formula  space group  functional  lowest optical phonon at the zone centre (negative if imaginary) [cm⁻¹]
In2SSeTe  Cm  rVV10  -26.72
La3Y2Au3  Immm  PET-OMAD-S (machine-learned potential)  -26.70
Ba2AuO2I  R-3m  MACE-MPA-0 (machine-learned potential)  36.04
ordered InP0.25Sb0.75  R3m  PET-OMAD-S (machine-learned potential)  29.85
ordered Rb0.5K0.5Cl  Fm-3m  PET-OMAD-S+D3(BJ) (machine-learned potential)  105.9
NiSnBi  R-3m  DFT (PBEsol)  46.93
Ti4RhCo  P4/mmm  DFT (PBEsol)  115.8
Ag2BrCl3  Pm  rVV10  31.97
Ru4Rh3  P63/m  DFT (PBEsol)  145.9
In2Ga2BAs5  Cm  DFT (PBEsol)  43.17
TiV  P4/nmm  MACE-MPA-0 (machine-learned potential)  99.40
NiAu4Zn3  P4/mmm  DFT (PBEsol)  46.12